Computed values

crystal & symmetry & case & functional & result \\
\hline
hexagonal Hf$_{4}$ZnN$_{3}$ & P6$_{3}$/mmc & - & r2SCAN & unit cell dimension a 3.208 Å; lattice parameter c 24.29 Å \\
trigonal Y$_{3}$NiIn$_{2}$Ga$_{3}$ & P31m & Al$_\text{Ga}$, substitution level 1/9 & r2SCAN & unit cell dimension a 7.131 Å; lattice parameter c 4.320 Å; average distance from the dopant site to its 6 nearest neighbors 2.737 Å; volume change per atom 0.034 % \\